With rev-vdW-DF2, we obtain for RhCl(CO) adsorbed on silicon-terminated RhSi(011) with the MnP structure (lattice axes b < a < c) and a precoverage of 15.2 Si per nm² (1.58 nm² cell) (remark: this method missed its lab check on clean surfaces; an adsorbed state may be short-lived) a formation energy (against Rh(s), CH4(g), H2O(g), HCl(g) and H2(g)) of -0.14 eV.
With HSE06 hybrid DFT, we obtain for one extra water molecule, undissociated or as two hydroxyl groups, in amorphous Ga-Zn oxide with Ga:Zn = 1:2 (at a site beside a void where it rests at charge 0 as two hydroxyls, with O bonded to Ga at 1.90 Å, Zn at 2.03 Å, Zn at 2.44 Å, and O bonded to Zn at 1.99 Å, Zn at 2.05 Å, Zn at 2.36 Å, Fermi level at the conduction band minimum, against water vapour) (remark: a learned potential made the glass; not checked against measurements, and a related check on crystals missed; without dispersion; one site in one model) a formation energy (charge 0) of -0.60 eV.
With rev-vdW-DF2, we obtain for Ni(tmeda)(C2H5)Cl adsorbed on Al-terminated Ni2Al3(10-11) (tmeda: tetramethylethylenediamine) (remark: this method missed its lab check; a bond is so stretched that an adsorbate may be little more than its pieces; a pose with a barely broken bond is lower; some starts fell apart, so it may be short-lived) a formation energy (against Ni(s), CH4(g), NH3(g), HCl(g) and H2(g)) of 3.83 eV.
With rev-vdW-DF2, we obtain for adsorbed CH$_2$C(CH)N on Co/Si-terminated CoSi$_2$(110) (remark: this method missed its lab check) a formation energy (against CH4(g), NH3(g) and H2(g)) of 2.50 eV.
With r2SCAN meta-GGA, we obtain for an N vacancy near the interface of Si3N4 on GaN(1-100) (0.5 Å into the GaN from interface 2, at a site bonded to 3 Ga + 1 Si, Fermi level at the VBM of GaN, against N2 molecules) (remark: one site in one model; includes a wider rearrangement of the stack; not converged with the cell's size; not checked against measurements) a formation energy (charge +3) of 1.07 eV and a formation energy (charge +2) of 2.23 eV.
Calculations on the SiH$_3$SiHSiH$_3$/CoSi(100) adsorption system (Co/Si-terminated, 3.4 CH$_2$CHCH$_2$/nm² preadsorbed) (1.17 nm² cell) with rev-vdW-DF2 (remark: this method missed its lab check on clean surfaces; the layer rearranges into a higher form than its reference, and a lower one may exist) yield a formation energy (against SiH4(g) and H2(g)) of -1.15 eV and a change in adsorption energy from the clean surface (positive if weaker) of 2.35 eV.
Calculations on interstitial O near the interface of SiO2 on the polar faces of Al0.25Ga0.75N (0.5 Å into the amorphous SiO2 from interface 2, the N face, (000-1), of Al0.25Ga0.75N against SiO2, bonded to 2 Si at charge 0, bonded to 1 Ga + 1 Si at charge -2, Fermi level at the VBM of Al0.25Ga0.75N, against O2 molecules) with HISS (remark: one site in one model; not converged with the cell's size; an unsure charge correction; its depth differs with its charge; not checked against measurements) yield a formation energy (charge -2) of 5.28 eV.
Calculations on O interstitial in amorphous In-Zn-O (In:Zn = 1:5) (mean over sites, Fermi level at the conduction band minimum, against ½O2) with HSE06 (relaxed in HSE06) (remark: a learned potential made the glass; not checked against measurements, and a related check on crystals missed) yield a formation energy (charge -1) of 0.43 eV and a formation energy (charge -2) of -0.73 eV.
With HISS, we obtain for O_i in a-In-Ga-Zn-O (In:Ga:Zn = 2:1:1) (at a site where it rests at charge 0 as a peroxide ion, with O bonded to Zn at 2.06 Å, In at 2.18 Å, In at 2.40 Å, and O bonded to In at 2.16 Å, In at 2.19 Å, Zn at 2.28 Å, Fermi level at the conduction band minimum, against ½O2) (remark: a learned potential made the glass; not checked against measurements, and a related check on crystals missed; one site in one model; a lower form exists) a formation energy (charge -2) of -1.53 eV.
Calculations on Zr(CH3O) adsorbed on Al-terminated D023-ZrAl3(110) with optB88-vdW//rev-vdW-DF2 (remark: the same calculation in rev-vdW-DF2 missed its lab check) yield a formation energy (against Zr(s), CH4(g), H2O(g) and H2(g)) of -0.67 eV.
Calculations on an interstitial O2 molecule in amorphous In-Ga oxide (In:Ga = 1:5) (at a site beside a void where it rests at charge 0 as a triplet O2 molecule, with O bonded to In at 2.55 Å, and O bonded to no metal, Fermi level at the conduction band minimum, against O2 gas) with HSE06 (relaxed in HSE06) (remark: a learned potential made the glass; not checked against measurements, and a related check on crystals missed; without dispersion; one site in one model) yield a formation energy (charge -1) of 0.29 eV and a formation energy (charge -2) of -0.50 eV.
Calculations on Rh(CH2CHCHCH2)Cp adsorbed on Rh(111) precovered with 7.6 CO per nm² (1.57 nm² cell) with optB88-vdW//rev-vdW-DF2 (remark: the same calculation in rev-vdW-DF2 missed its lab check on clean surfaces) yield a formation energy (against Rh(CH2CHCHCH2)Cp(g)) of -2.47 eV and a change in adsorption energy from the clean surface (positive if weaker) of 0.34 eV.
Calculations on IrH(PF$_3$)$_3$* on P-precovered Ir(111), 5.0 P nm⁻² (1.61 nm² cell) with optB88-vdW//rev-vdW-DF2 (remark: the same calculation in rev-vdW-DF2 missed its lab check on clean surfaces) yield a formation energy (against Ir(s), HF(g), PH3(g) and H2(g)) of -7.21 eV and a change in adsorption energy from the clean surface (positive if weaker) of 1.50 eV.
With HISS, we obtain for an O vacancy near the interface of HfO2/SiO2 on Si(001) (model 2) (3.7 Å into the amorphous HfO2 from interface 3, the second interface of SiO2 with HfO2, at a site bonded to 3 Hf, Fermi level at the VBM of Si, against O2 molecules) (remark: one site in one model; a lower structure may be missing; not checked against measurements) a formation energy (charge +2) of 3.70 eV.
Calculations on Ga_Al defect near the interface between amorphous Al$_2$O$_3$ and the amorphous In$_3$GaZn$_2$O$_8$ beneath it (0.5 Å into the amorphous Al2O3 from interface 1, at a site bonded to 4 O, Fermi level at the VBM of amorphous In3GaZn2O8, against α-Ga and fcc Al) with r2SCAN meta-GGA (remark: one site in one model; not checked against measurements) yield a formation energy (charge 0) of 2.97 eV.
Calculations on Ru(ads) on Ru(10-15) (O precoverage: 11.8 atoms per nm²) (1.35 nm² cell) with RPBE//rev-vdW-DF2 (remark: the same calculation in rev-vdW-DF2 missed its lab check on clean surfaces; the layer rearranges into a higher form than its reference, and a lower one may exist; the search may have missed a lower arrangement of the layer) yield a formation energy (against Ru(s)) of -0.14 eV and a change in adsorption energy from the clean surface (positive if weaker) of -0.50 eV.
With r2SCAN meta-GGA, we obtain for interstitial H near the interface of ZrO2/SiO2 on Si(001) (1.4 Å into the amorphous ZrO2 from interface 3, the second interface of SiO2 with ZrO2, bonded to 1 O at charge +1, bonded to 2 Zr at charge -1, Fermi level at the VBM of Si, against H2 molecules) (remark: one site in one model; not checked against measurements) a formation energy (charge +1) of -0.09 eV.
With r2SCAN meta-GGA, we obtain for C_i near the Al$_2$O$_3$/4H-SiC(0001) interface (1.0 Å into the amorphous Al2O3 from interface 1, the Si face, (0001), of 4H-SiC against Al2O3, bonded to 1 O + 1 Si at charge +2, bonded to 1 Al + 1 H + 1 O + 1 Si at charge -2, Fermi level at the VBM of 4H-SiC, against graphite) (remark: one site in one model; includes a wider rearrangement of the stack; the defect moves or rebonds away from this site; not converged with the cell's size; not checked against measurements) a formation energy (charge -2) of 8.19 eV.
With RPBE//rev-vdW-DF2, we obtain for Ti(N(CH3)2)3Cp adsorbed on Si-terminated C54-TiSi2(111) precovered with 7.7 CH3 per nm² (1.82 nm² cell) (remark: the same calculation in rev-vdW-DF2 missed its lab check on clean surfaces) a formation energy (against Ti(N(CH3)2)3Cp(g)) of 0.60 eV.
Calculations on interstitial H near the interface of amorphous ZrO2 on amorphous Al2O3 (0.3 Å into the amorphous Al2O3 from interface 2, bonded to 1 O at charge +1, bonded to 2 Zr at charge -1, Fermi level at the VBM of amorphous ZrO2, against H2 molecules) with HSE06 hybrid DFT (remark: one site in one model; its depth differs with its charge; not checked against measurements) yield a formation energy (charge +1) of -3.06 eV.
With RPBE//rev-vdW-DF2, we obtain for SiHC(CH3)(NCH3)2 adsorbed on the NiSi (010) facet terminated by nickel and silicon (b axis shortest, c axis longest) (remark: the same calculation in rev-vdW-DF2 missed its lab check) a formation energy (against CH4(g), NH3(g), SiH4(g) and H2(g)) of 4.95 eV.
With optB88-vdW//rev-vdW-DF2, we obtain for the Al(acac)(CH$_3$)$_2$/Mo(111) adsorption complex (acac: acetylacetonate) (remark: the same calculation in rev-vdW-DF2 missed its lab check) a formation energy (against Al(s), CH4(g), H2O(g) and H2(g)) of 1.07 eV.
Calculations on Ru(Me-amd)(CO)2 adsorbed on Al/Ru-terminated RuAl(110) (Me-amd: N,N'-dimethylacetamidinate) with RPBE//rev-vdW-DF2 (remark: the same calculation in rev-vdW-DF2 missed its lab check) yield a formation energy (against Ru(s), CH4(g), NH3(g), H2O(g) and H2(g)) of 8.41 eV.
Calculations on atomic H adsorbed on Si-terminated tetragonal WSi2(112) precovered with 8.0 Cl per nm² (1.24 nm² cell) with RPBE//rev-vdW-DF2 (remark: the same calculation in rev-vdW-DF2 missed its lab check on clean surfaces; the surface itself rearranges; the layer rearranges into a lower form than its reference; may include a further rebuilding of the surface) yield a formation energy (against H2(g)) of 0.29 eV and a change in adsorption energy from the clean surface (positive if weaker) of 0.82 eV.